DFT results

ScHfIr2 in I4/mmm by LDA → average DOS within approximately ±0.2 eV of the Fermi level 0.497 states/eV per atom, mean Fermi velocity ⟨vF⟩ 5.134 10⁵ m/s
Al2 Be1 P4 Si1 in I-42m by r2SCAN → E_f -0.57 eV atom⁻¹
O6 Sn2 Zr1 in P-31m by HSE06 → Debye temperature from elastic constants 580.0 K
Na2HgSnCl6 in R3 by optB88-vdW (remark: doubtful: it includes the strain energy of another functional's geometry) → E_f -1.40 eV atom⁻¹
Cd6HgTe7 in R3m by PET-OMat-S (machine-learned potential) → bulk modulus 34 GPa
Ba6 Ge1 O2 Si1 in Imm2, 2 GPa by HSE06 → calculated bandgap energy 0.27 eV
Hf2Pb2CGe3 in Pmm2 by HSE06 → E_f 0.50 eV atom⁻¹
Zr2CoSi2 in C2/m, +1.6% uniaxial strain along [010] by HSE06 → atomic volume 15.8 Å³/atom